Simulation summary

[DFT-LDA] In2Ga2As3Sb in Pmm2, Ge_Ga (next to 4 As), 1-in-8 replacement (remark: doubtful: the k-mesh, or the interpolation on it, may be too coarse): energy of substitution = 0.90 eV
[r2SCAN meta-GGA] Ag2Cu3 in I4/mmm, (101) slab, 8.2 Å thick film: surface energy = 1.41 J/m^2